- β-Si$_3$N$_4$(0001) surface with 6.0 NH$_2$/nm² and 6.0 NH/nm², reaction N-SiH2Cl* + NH3 + NH3 → N-SiH2(NH2)* + NH3·HCl (co-reactant's ligand exchange; following N-H* + SiH2Cl2 → N-SiH2Cl* + HCl; the grafted Si is bonded to one NH of the surface), surface supercell of 1.50 nm²: transition-state theory on HSE06-D3(BJ)//r2SCAN+rVV10 (remark: r2SCAN+rVV10 missed its lab check on barriers; the products lie above the transition state) log10 of the rate constant of crossing the barrier in s⁻¹ (from the adsorbed state, 100 °C) 6.9, log10 of the rate constant of crossing the barrier in s⁻¹ (from the adsorbed state, 200 °C) 8.0, log10 of the rate constant of crossing the barrier in s⁻¹ (from the adsorbed state, 300 °C) 8.7, log10 of the rate constant of crossing the barrier in s⁻¹ (from the adsorbed state, 400 °C) 9.2
- TiO$_2$/SnO$_2$ superlattice (anatase structure, (100) orientation), 3 and 1 cation planes in turn, stress-free, space group Pmma, the ideal anatase cell's axes: r2SCAN+rVV10 (remark: not checked against measurements) lattice constant a 3.793 Å, lattice constant b 3.852 Å, lattice constant c 9.786 Å, volume per formula unit 35.74 Å³
- atomic I adsorbed on Pt(111): rev-vdW-DF2 zero-point energy change on adsorption 0.02 eV, net Bader charge on the adsorbate 0.18 e, work function change on adsorption (one adsorbate per 1.29 nm²) -0.44 eV, highest harmonic wavenumber of the adsorbate 124 cm-1
- wurtzite ZnO (P63mc), Re on Zn's site, charge +3, spin 1, about C3v symmetry, nucleus: Zn with 4 O at 1.95 to 2.09 Å, 3.46 Å from the atom with the most spin, mean of 3 alike: DD-PBE0 on HSE06 geometries quadrupole coupling eQVzz/h of ⁶⁷Zn 16.9 MHz, net spin on the atom (in its Voronoi cell) 0.007 electrons
- α-Al$_2$O$_3$, interstitial W, spin-polarized, total moment 1 μB at charge state +1 and 0 μB at charge state 0: r2SCAN meta-GGA (remark: such energies were too low in their lab check) vertical emission energy if radiative (electron capture at charge +1) 0.63 eV, vertical photoionization energy (electron release from charge 0) 2.80 eV, vertical emission energy if radiative (hole capture at charge 0) 4.36 eV, vertical photoionization energy (hole release from charge +1) 6.52 eV
- bare TiN(100) surface, surface Ti atom (bonded to 5 N, and to F of the adsorbate; 0.1 Å below the adsorbate-free surface's top heavy atom; one of 4 alike) beside the adsorbed product of the step WF5* → WF4* + F* (earlier: WF6 dissociates at its bond to F), adsorbed at an areal density of 0.86/nm²: r2SCAN ΔSCF on r2SCAN+rVV10 geometries (remark: its lab check passed, but had no case like this; its calibration, in a metal, may not carry over; the product may have lower forms) core-level Ti 2p3/2 binding energy (from the Fermi level, calibrated to one measured line) 454.46 eV
- insertion reaction CuI + SiCl$_2$ → Cu(SiCl$_2$I) in the gas phase: ωB97M-V//ωB97X-D3(BJ) Eckart tunneling factor at the highest transition state (100 °C) 1, Eckart tunneling factor at the highest transition state (200 °C) 1, Eckart tunneling factor at the highest transition state (300 °C) 1, Eckart tunneling factor at the highest transition state (400 °C) 1
- SiH$_3$SiH$_2$SiH$_2$ adsorbed on silicon-terminated Mo$_3$Si(110) after deposition of 8.9 at./nm² of silicon, A = 1.35 nm²: optB88-vdW//rev-vdW-DF2 (remark: the same calculation in rev-vdW-DF2 missed its lab check on clean surfaces) formation energy (against SiH4(g) and H2(g)) -0.81 eV